DFT results

trigonal SrTa2O6 (strontium tantalum oxide) in P-31m, (11-20)-oriented surface, 5.3 Å film | HISS (remark: doubtful: it includes the strain energy of another functional's geometry) | surface energy 0.84 J/m2
tetragonal CaAu2Si2 (calcium gold silicide) in I4/mmm, (100)-oriented surface, 8.6 Å film | HSE (remark: doubtful: it includes the strain energy of another functional's geometry) | surface energy 0.96 J/m2
orthorhombic CsUAuTe3 (cesium uranium gold telluride) in Cmcm, (110)-oriented surface, 12.5 Å film | DFT-LDA (remark: doubtful: it includes the strain energy of another functional's geometry) | surface energy 0.50 J/m2
monoclinic Y2O3 in C2/m, (001) surface, 5.6 Å film | GGA-PBEsol | surface energy 1.92 J/m2; vs experiment: Y2O3 (monoclinic, C2/m): mean surface energy = 2.78 J/m² (surface enthalpy)